DFT results

tetragonal CaWO4(001)/tetragonal SrWO4(001) heterostructure / r²SCAN+rVV10 with HSE06 band edges / valence-band offset (CaWO4 minus SrWO4): 0.0613 eV / conduction-band offset (CaWO4 minus SrWO4): -0.307 eV
Im-3m W(110) on Pnma PtSi(011) / r²SCAN+rVV10 / W_sep: 3.73 J/m² / shortest interatomic distance across the interface: 2.41 Å / work function of W minus that of PtSi: -0.0485 eV
P42/nmc ZrO2(101) on P-3m1 HfS2(0001) / r²SCAN+rVV10 / W_sep: 0.426 J/m² / shortest interatomic distance across the interface: 3.13 Å / interface dipole potential step ΔV: 0.675 eV
orthorhombic FeSe2(001) with a hexagonal WSe2(0001) overlayer / r²SCAN+rVV10 / W_sep: 0.340 J/m² / shortest interatomic distance across the interface: 3.35 Å / interface dipole potential step ΔV: -0.108 eV
MoSSe/MoSe2 van der Waals heterostructure / HSE06 with r²SCAN's spin-orbit shift / theoretical band gap E_g of MoSe2: 1.79 eV / theoretical band gap E_g of MoSSe: 1.94 eV
orthorhombic CuTe(001) with a cubic ZrC(100) overlayer / r²SCAN+rVV10 / W_sep: 0.500 J/m² / shortest interatomic distance across the interface: 3.24 Å / work function of ZrC minus that of CuTe: -0.598 eV
cubic KCl(100) with a cubic InTe(100) overlayer / r²SCAN+rVV10 (remark: this method failed a lab check: work of separation) / W_sep: 0.308 J/m²
rhombohedral GaF3(0001) with a cubic Cu(111) overlayer, coincidence cell 3 / r²SCAN+rVV10 / shortest interatomic distance across the interface: 2.01 Å / interface dipole potential step ΔV: -1.62 eV
cubic BaF2(111)/hexagonal WS2(0001) heterostructure / r²SCAN+rVV10 with HSE06 band edges / valence-band offset (BaF2 minus WS2): -3.95 eV / conduction-band offset (BaF2 minus WS2): 3.38 eV
hexagonal La(0001) with a cubic VIr3(100) overlayer / r²SCAN+rVV10 / W_sep: 4.27 J/m² / shortest interatomic distance across the interface: 2.73 Å / work function of VIr3 minus that of La: 1.82 eV
orthorhombic KAuO2(010) with a cubic MgO(100) overlayer / r²SCAN+rVV10 / W_sep: 0.247 J/m² / shortest interatomic distance across the interface: 2.62 Å / interface dipole potential step ΔV: 0.889 eV
erbium trialuminide (ErAl3) (Pm-3m, No. 221) / r2SCAN / shear modulus of elasticity: 73 GPa / elastic modulus: 171 GPa